Computed values

[PBEsol] SrMg3O4 (space group Cmmm): shear modulus (Hill average) = 81.74 GPa, Young's modulus (Hill average) = 203.4 GPa, Poisson's ratio (Hill average) = 0.244, longitudinal speed of sound in a polycrystal = 7.663 km/s, transverse speed of sound in a polycrystal = 4.458 km/s